Compound; Symmetry; Case; Theory; Result
zirconium monogermanide (ZrGe); Cmcm; -; DFT-LDA; softest optical mode frequency at q = 0 (negative if unstable) 103.6 1/cm
CdMg7O8; P3m1; -; r2SCAN+D3(BJ); formation energy per atom -2.7 eV/atom
Pb3Ca; Pm-3m; -; GGA-PBEsol; incompressibility 44 GPa
Ba2HfS2Se2; I4/mmm; -; PET-OMat-S (machine-learned potential); softest optical mode frequency at q = 0 (negative if unstable) 54.34 1/cm
Pd4W; I4/m; -; HSE; DOS within ~0.4 eV of EF 0.501 states/eV per atom
SnGe5S2Te4; Cm; +1% uniaxial strain along [100]; PET-MAD-S 1.6 (machine-learned potential); "strain energy 0.526 meV atom⁻¹; axial stress under uniaxial loading (tensile positive) 0.441 GPa"
AuPtCa2; P4/mmm; -; PET-OMat-S (machine-learned potential); incompressibility 58 GPa
AlBN2; Pmn2_1; -1% isotropic strain within the (001) plane; GGA-PBEsol; "softest optical mode frequency at q = 0 (negative if unstable) 273.3 1/cm; lattice thermal conductivity (κxx + κyy + κzz)/3 at room temperature 93.61 W/mK; directionally averaged lattice thermal conductivity at room temperature without isotope scattering 95.97 W/mK"
InTi2ScC; P4/mmm; -; DFT-LDA; formation energy per atom -0.7 eV/atom
LiI2; P-1; -; r2SCAN50; computed band gap 4.2 eV
InGaNBi; Pmn2_1; -; HSE; formation energy per atom 0.2 eV/atom
Au4Pd4Ge; I4/mmm; -; rev-vdW-DF2; DOS within ~0.2 eV of EF 0.408 states/eV per atom
AlGa3NAs3; P3m1; -; optB88-vdW; DOS within ~0.2 eV of EF 0.091 states/eV per atom
full-Heusler SnCo2Sc; -; biaxially strained by +3% in the (001) plane, cell otherwise fixed; HSE; computed band gap 0.0 eV
Y2CaO4; Cmcm; -; RS-DDH; computed smallest direct gap 5.760 eV
In2Al2PAs3; P3m1; -2.4% biaxial strain in the (10-10) plane; HSE; "c-axis lattice parameter 13.23 Å; density 4.637 g/cm³; average nearest-neighbor distance 2.442 Å; minimum first-shell distance around Al 2.341 Å; longest center-to-vertex distance in the Al coordination polyhedron 2.499 Å; lattice strain Δd/d0 of the (10-10) planes 1.721 %"